{"compound": "Ba4Li3AgP4", "space_group": "Imm2", "method": "r²SCAN", "remark": "doubtful", "mean clamped-ion dielectric constant": 8.071, "n∞ (orientational average)": 2.841}
{"compound": "ScAl2N3", "space_group": "Immm", "method": "HSE", "computed lowest direct band-gap energy E_dir [eV]": 3.590}